{"formula": "gas-phase reaction BH2(NiPr2) → BH + HNiPr2", "xc": "PBE0-D3(BJ)", "remark": "not checked against measurements", "298 K reaction enthalpy [kJ mol⁻¹]": 519.7, "ΔS(298 K, 1 bar) for the reaction [J/(mol K)]": 160}